DFT results

Within r2SCAN meta-GGA, LiGd2BeAl2 (C2/m) is found to have a bulk modulus K of 62 GPa. MnVO₄ (P-1) was studied in r²SCAN+U, where its highest magnetic moment on any atom equals 3.28 μ_B, its volume magnetization μ0M equals 0.00 T and its E(lowest non-FM order) − E(FM) equals -25.6 meV per magnetic atom.